DFT results

Within r²SCAN, an O atom (bonded to 2 In, 1 Ga and 1 Zn; 3.67 Å from the defect) at interstitial H (charge -1; as a hydroxyl; nearest metals Zn at 2.5 Å, Zn at 2.5 Å, In at 2.6 Å, In at 2.9 Å and In at 3.0 Å) in amorphous In-Ga-Zn oxide (In:Ga:Zn = 4:2:3) (remark: such values missed their lab check; a learned potential made the glass; it may ionize in a larger cell; metals trap two of the electrons, and in HSE06 such forms are almost never as stable as charge +1) is found to have a ¹⁷O quadrupolar coupling constant C_Q of 2.27 MHz and a quadrupolar asymmetry parameter ηQ of 0.26.